DFT results

Calculations on the reaction O-H* + BCl3 → O-BCl2* + HCl (first ligand exchange) on α-cristobalite SiO2(101) with 4.9 single silanols per nm² (1.63 nm² cell) with transition-state theory on rev-vdW-DF2//r2SCAN+rVV10 (remark: r2SCAN+rVV10 missed its lab check on barriers; a lower path may exist; other bonds change too) yield a log k (base 10, s⁻¹) referenced to the adsorbed state, T = 100 °C of 7.7 and a log k (base 10, s⁻¹) referenced to the adsorbed state, T = 200 °C of 8.7.